{"compound": "cubic indium sesquioxide", "system": "Mg_In–Ti_In pair, charge +1, spin 1/2, on the In site with 6 O at a mean 2.18 Å and the In site with 6 O at a mean 2.19 Å, about C1 symmetry, nucleus: In with 6 O at 2.10 to 2.48 Å, 4.6 Å from the atom with the most spin", "method": "DFT-HSE06", "remark": "a lower, rearranged state exists; the isotropic part lacks core polarization", "principal ¹¹⁵In hyperfine coupling constant of smallest magnitude [MHz]": -77.4, "intermediate-magnitude principal value of the ¹¹⁵In hyperfine tensor [MHz]": -85.1, "largest-magnitude principal component of the indium-115 hyperfine interaction [MHz]": -85.6}
{"compound": "ZB indium(III) phosphide", "system": "In_P, charge +2, spin 1, about C3v symmetry, nucleus: In with 4 P at 2.54 to 2.57 Å, 6.49 Å from the atom with the most spin, mean of 6 alike", "method": "DFT-HSE06", "remark": "the ground state is unsure; the isotropic part lacks core polarization", "principal ¹¹⁵In hyperfine coupling constant of smallest magnitude [MHz]": 15.2, "intermediate-magnitude principal value of the ¹¹⁵In hyperfine tensor [MHz]": 15.7, "largest-magnitude principal component of the indium-115 hyperfine interaction [MHz]": 25.4}